DFT results

ErZn₁₁Al (C2/m), paired Al-on-Zn and Zn-on-Al antisites, charge: 0 by r²SCAN -> site-exchange energy for two neighboring atoms -0.10 eV